Simulation summary

[r²SCAN] Tm2Ni3B6 (No. 65): bulk modulus B_0 = 204 GPa